L10 CoPd, spins alternating (001) planes / DFT-PBEsol / electronic DOS in a window of about ±0.4 eV centered on the Fermi energy: 1.531 states/eV per atom / largest atomic spin magnetic moment: 1.963 μ_B; vs expt.: CoPd (phase not stated): ordered moment 2 μB (for Co, neutron diffraction)
Co2PtPd3Ni6 (No. 25) / DFT (LDA) / electronic DOS in a window of about ±0.4 eV centered on the Fermi energy: 1.487 states/eV per atom / spin polarisation of the electronic states near the Fermi level: -64.36 % / largest atomic spin magnetic moment: 1.862 μ_B
HNiO2 (C2/m) / DFT (LDA) / electronic DOS in a window of about ±0.4 eV centered on the Fermi energy: 0.416 states/eV per atom / largest atomic spin magnetic moment: 0.304 μ_B
CaPdCoP2 (No. 119) / DFT-PBE / electronic DOS in a window of about ±0.4 eV centered on the Fermi energy: 0.533 states/eV per atom / largest atomic spin magnetic moment: 1.155 μ_B